Calculated properties

When Sc₂InGaSe₆ [R3, no. 146] is calculated with PBEsol, the Debye temperature (elastic) is 240.3 K. We ran PBEsol on GeSi₅ [P3m1, no. 156] and found that its atomic volume is 20.5 Å^3/atom. When AlAg [C2/m, no. 12] (cell parameters taken from AlCu) is calculated with r2SCAN, the theoretical energy band gap is 0.00 eV. We ran PET-MAD-S 1.6 (machine-learned potential) on ScCu₂ [I4/mmm, no. 139] ((001) biaxial strain, ε = +0.8%) (remark: without LO-TO splitting) and found that its highest phonon wavenumber at q = 0 (without LO–TO splitting) is 255 1/cm.